DFT (r2SCAN) gives Y2AgAuTe (space group P-6m2) (at p = 3 GPa) a density of states N(E) averaged over approximately E_F ± 0.2 eV of 0.919 states/eV per atom.
optPBE-vdW predicts that Mo6RuCo (space group Pm-3) (in the unit cell of V6RuCo) (remark: doubtful) has a density of states N(E) averaged over approximately E_F ± 0.2 eV of 1.208 states/eV per atom.
DFT (PBEsol) predicts that YCu4Al (space group F-43m) (in the unit cell of ScCu4Al) has a density of states N(E) averaged over approximately E_F ± 0.2 eV of 0.155 states/eV per atom, a direction-averaged Drude plasma frequency of 1.631 eV and a (ρλ)_avg over directions of 68.71 10⁻¹⁶ Ω m².
DFT (PBEsol) predicts that RuZn2Al6 (space group P-62m) has a density of states N(E) averaged over approximately E_F ± 0.2 eV of 0.378 states/eV per atom, a C11 of 191.1 GPa, a C12 of 88.69 GPa, a C13 of 59.37 GPa, a C33 of 143.0 GPa and a C44 of -4.75 GPa.
mBEEF predicts that Pd2Ag2Al (space group I4/mmm) (sheared by +3% between the [100] and [001] axes) has a density of states N(E) averaged over approximately E_F ± 0.2 eV of 0.251 states/eV per atom, a strain energy per atom of 2.249 meV atom⁻¹ and a σ_shear of 1.661 GPa.
DFT (LDA) predicts that YB2C2 (space group I4/mcm) (in the unit cell of CaB2C2) has a density of states N(E) averaged over approximately E_F ± 0.2 eV of 0.170 states/eV per atom.
vdW-DF gives SrRuZn (space group P-6m2) a density of states N(E) averaged over approximately E_F ± 0.2 eV of 0.889 states/eV per atom and a Fermi-surface average of v_F of 3.161 10⁵ m/s.
DFT (r2SCAN) gives MgGa2 (space group P6/mmm) a density of states N(E) averaged over approximately E_F ± 0.2 eV of 0.314 states/eV per atom, a direction-averaged Drude plasma frequency of 9.896 eV, a basal-plane Drude plasma energy ħω_p of 9.685 eV, a Drude plasma energy ħω_p along the c axis of 10.30 eV, a (ρλ)_avg over directions of 7.692 10⁻¹⁶ Ω m² and a basal-plane ρλ of 7.960 10⁻¹⁶ Ω m².
DFT (r2SCAN) predicts that TiMoSeTe3 (space group P3m1) has a density of states N(E) averaged over approximately E_F ± 0.2 eV of 0.216 states/eV per atom.
optPBE-vdW predicts that Ti3PtB4 (space group Pmmm) (in the unit cell of V3PtB4) has a density of states N(E) averaged over approximately E_F ± 0.2 eV of 0.384 states/eV per atom.
DFT (r2SCAN) predicts that Ir2Pt (space group I4/mmm) has a density of states N(E) averaged over approximately E_F ± 0.2 eV of 1.176 states/eV per atom, a Fermi-surface average of v_F of 4.964 10⁵ m/s, a direction-averaged Drude plasma frequency of 8.189 eV, a basal-plane Drude plasma energy ħω_p of 8.450 eV, a Drude plasma energy ħω_p along the c axis of 7.639 eV and a (ρλ)_avg over directions of 4.408 10⁻¹⁶ Ω m².
DFT (PBEsol) gives Ta2NbTi3C3 (space group P3m1) (in the unit cell of Ta2NbMo3C3) a density of states N(E) averaged over approximately E_F ± 0.2 eV of 0.976 states/eV per atom.
vdW-DF2 gives Sc4ZrCu (space group P4/mmm) a density of states N(E) averaged over approximately E_F ± 0.2 eV of 1.491 states/eV per atom.
DFT (PBEsol) gives Ti6N (space group P-31m) a density of states N(E) averaged over approximately E_F ± 0.2 eV of 0.883 states/eV per atom, a shear modulus (VRH average) of 68.85 GPa, an E_Hill of 177.6 GPa, a C11 of 239.7 GPa, a C12 of 91.43 GPa and a C13 of 88.18 GPa.
hybrid DFT (HSE06) predicts that Ta4NiCo (space group I422) has a density of states N(E) averaged over approximately E_F ± 0.2 eV of 0.723 states/eV per atom.
LDA (VWN) gives Rh2CuAl (space group P4mm) a density of states N(E) averaged over approximately E_F ± 0.2 eV of 0.902 states/eV per atom and a Fermi-surface average of v_F of 2.957 10⁵ m/s.
PBEsol+SOC gives Sc3Ru2Al (space group P4/mmm) a density of states N(E) averaged over approximately E_F ± 0.2 eV of 0.524 states/eV per atom.
WC gives Co2Si (space group Fm-3m) (biaxially strained by -2% in the (001) plane) a density of states N(E) averaged over approximately E_F ± 0.2 eV of 1.473 states/eV per atom, a Fermi-surface average of v_F of 2.974 10⁵ m/s, a spin polarisation of the electronic states near the Fermi level of -22.52 % and a highest spin magnetic moment among all atomic sites of 0.162 μB.
DFT (PBEsol) predicts that ZrNbAs (space group I4/mmm) (biaxially strained by -0.8% in the (001) plane) has a density of states N(E) averaged over approximately E_F ± 0.2 eV of 0.533 states/eV per atom and an average of the two in-plane principal stresses (tension taken as positive) of -2.322 GPa.
DFT (r2SCAN) gives Cd4SnS5 (space group I4/mmm) (at p = 2 GPa) a density of states N(E) averaged over approximately E_F ± 0.2 eV of 0.085 states/eV per atom.
TPSS gives Sc2NbZn (space group P4/mmm) (biaxially strained by -3.6% in the (100) plane) a density of states N(E) averaged over approximately E_F ± 0.2 eV of 0.901 states/eV per atom and a Fermi-surface average of v_F of 3.095 10⁵ m/s.
BLYP predicts that hexagonal MoP (biaxially strained by -2% in the (11-20) plane) has a density of states N(E) averaged over approximately E_F ± 0.2 eV of 0.474 states/eV per atom, a Fermi-surface average of v_F of 5.257 10⁵ m/s, a direction-averaged Drude plasma frequency of 5.109 eV, a (ρλ)_avg over directions of 11.30 10⁻¹⁶ Ω m², a strain energy per atom of 15.91 meV atom⁻¹ and an average of the two in-plane principal stresses (tension taken as positive) of -8.329 GPa.
hybrid DFT (HSE06) gives CrAs2 (space group C2/m) a density of states N(E) averaged over approximately E_F ± 0.2 eV of 0.124 states/eV per atom.
SG4 predicts that Zr5Ru (space group Cmmm) (in the unit cell of Nb5Ru) has a density of states N(E) averaged over approximately E_F ± 0.2 eV of 0.983 states/eV per atom.